When In(001) (I4/mmm, tetragonal) (13.6 Å film) is calculated with r2SCAN meta-GGA, the mean NN distance is 3.296 angstrom and the height difference between the highest and lowest nuclei in the film is 11.46 angstrom.
When ordered Sc0.8In0.2N(001) (I4/m, tetragonal) (9.1 Å film) is calculated with DFT-LDA, the E_vac − E_VBM is 4.30 eV.
When HfZrSn2S8 (hafnium zirconium tin sulfide) (C222, orthorhombic) is calculated with DFT (PBE), the calculated band gap is 0.97 eV.
When NaLiSn4As4 (sodium lithium tin arsenide) (P2/m, monoclinic) is calculated with r2SCAN meta-GGA, the volume is 25.1 Å^3/atom.
We ran PBE0 on ordered CdSe0.5S0.5 (P-4m2, tetragonal) and found that its calculated band gap is 2.40 eV.
When a free-standing 2D crystal of 1T-TaS2 (4 layers) is calculated with r2SCAN+D3(BJ), the average DOS within approximately ±0.2 eV of the Fermi level is 0.505 states/eV per atom.
When Li4Fe4P2SbAs (I4mm) is calculated with DFT (PBEsol), the spin polarization near the Fermi level is -21.96 %, the maximum spin magnetic moment on a single atom is 0.258 μB and the mixing enthalpy with respect to P4mm Li2Fe2PAs and P4mm Li2Fe2PSb is 6.271 meV atom⁻¹.
When PbSiGe2(11-20) (P3m1, trigonal) (10.4 Å film) is calculated with DFT (PBE), the specific surface energy is 0.60 J/m^2.
When neutral S on the Pt site (next to 6 S) in PtSTe (P-3m1, trigonal) (24-atom cell) is calculated with r2SCAN meta-GGA, the average DOS within approximately ±0.4 eV of the Fermi level is 0.324 states/eV per atom.
When HfZrTi6Si8 (hafnium zirconium titanium silicide) (Cmmm, orthorhombic) is calculated with DFT (PBEsol), the average distance between Zr and its 12 nearest neighbours is 2.805 angstrom.
When Ge2NPO(010) (Cc, monoclinic) (9.3 Å film) is calculated with HSE06@PBE, the calculated band gap is 2.13 eV.
We ran r2SCAN meta-GGA on GeSi3 (C2/m) and found that its volume is 20.7 Å^3/atom.
When Sn2GeSeTe2(11-20) (P3m1, trigonal) (6.4 Å film) is calculated with HSE06@PBE, the calculated lowest direct bandgap is 0.862 eV.
We ran r2SCAN+rVV10 on Ta2WMo3C3N3 (P31m, trigonal) and found that its average DOS within approximately ±0.4 eV of the Fermi level is 0.239 states/eV per atom.
When In5Al3P4As4 (P1, triclinic) is calculated with DFT (PBE), the calculated largest energy gap near the Fermi level is 0.713 eV and the calculated gap between the highest occupied and lowest unoccupied levels is 0.713 eV.
We ran SevenNet-l3i5+D3(BJ) (machine-learned potential) on InGaSe2 (P63mc) and found that its volume is 27.0 Å^3/atom.